First-principles data

Within HSE, CuBiSbCl (space group No. 156) is found to have a calculated band gap of 0.97 eV.
Within r²SCAN, CoCrNiO4 (space group Imma) is found to have a net magnetic moment of 0.14 μB/atom.
Within GGA-PBE, CoNi2Si6 (space group No. 71) is found to have a density of states within about 0.2 eV of the Fermi level of 0.147 states/eV per atom.
Within GGA-PBEsol, MgCdZn2O4 (space group Cm) (+3% uniaxial strain along [010]) is found to have a volume of 13.0 Å³/atom.
Within GGA-PBE, In4GaP4As (space group Cm) (-1% biaxial strain in the (001) plane) is found to have a calculated band gap of 0.46 eV.
In experiments on unstrained FeSi2 (tetragonal, P4/mmm), the density is 4.74 g/cm³ (298 K). In experiments on unstrained FeSi2 (α, P4/mmm), a = 2.69, c = 5.09 Å. iron disilicide (space group No. 123) (+0.75% uniaxial strain parallel to [100]) was studied in GGA-PBE, where its lattice constant c equals 5.147 Å, its density equals 4.884 g/cm³, its mean distance to the nearest neighbour equals 2.354 Å, its shortest distance from Fe to its first shell of neighbours equals 2.381 Å, its longest distance from Fe to its first shell of neighbours equals 2.381 Å and its mean transverse strain equals -0.140 %.
Rb3Cl2I (space group No. 187) was studied in GW (G0W0 from PBE), where its calculated band gap equals 5.73 eV.
TiTaAl2 (space group No. 38) (under biaxial strain of +2% in the (010) plane) was studied in PET-MAD-S 1.6 (machine-learned potential), where its energy relative to the unstrained cell equals 10.09 meV/atom and its mean in-plane stress, positive in tension equals 4.849 GPa.